## Ba₆As₂NS in P2₁/c
r²SCAN+rVV10 results
resistivity times mean free path along worst axis: 181 ×10⁻¹⁶ Ω m²
spin polarisation of current: 66 %